| Compound | Space group | Case | Theory | Largest principal static electronic refractive index n(0) | Effective single-oscillator energy [eV] |
|---|---|---|---|---|---|
| monoclinic ordered Sn$_{0.3}$Ge$_{0.5}$Si$_{0.2}$O$_{2}$ | P2 | - | r2SCAN with the gap of HSE06, with independent particles | 1.93 | 11.3 |
| double perovskite TiMgLa$_{2}$O$_{6}$ | - | - | r2SCAN with the gap of HSE06, with independent particles | 2.12 | 9.0 |
| orthorhombic Lu$_{3}$BS$_{6}$ | Cmc2$_{1}$ | gap: HSE06 | r2SCAN+D3 with the gap of HSE06, with independent particles | 2.52 | 6.4 |
| MgAl2Te4 | I-4 | - | r2SCAN+rVV10 with the gap of HSE06, with independent particles | 2.55 | 5.3 |
| tetragonal TiHf$_{2}$O$_{6}$ | I4$_{1}$/a | - | r2SCAN with the gap of HSE06, with independent particles | 2.20 | 9.3 |
| LiY2TaO6 | P21/c | - | r2SCAN with the gap of HSE06, with independent particles | 2.01 | 10.0 |
| orthorhombic SnSrO$_{3}$ | Pnma | - | r2SCAN with the gap of HSE06, with independent particles | 1.93 | 9.5 |
| rhombohedral CuNaS | R3m | - | r2SCAN with the gap of HSE06, with independent particles | 2.48 | 4.0 |
| rhombohedral ordered Cd$_{0.5}$Zn$_{0.5}$S | R3m | gap: G0W0 | r2SCAN with the gap of G0W0 from r2SCAN, with independent particles | 2.28 | 6.8 |
| orthorhombic B$_{2}$S$_{3}$ | Cmc2$_{1}$ | - | r2SCAN with the gap of HSE06, with independent particles | 2.59 | 5.6 |
| monoclinic BeSi$_{3}$B$_{21}$P$_{3}$ | Pm | - | r2SCAN with the gap of HSE06, with independent particles | 2.87 | 6.4 |
| rhombohedral Ta$_{2}$Al$_{3}$LaSr$_{2}$Ba$_{2}$O$_{15}$ | R$\bar{3}$m | - | r2SCAN with the gap of HSE06, with independent particles | 2.02 | 9.9 |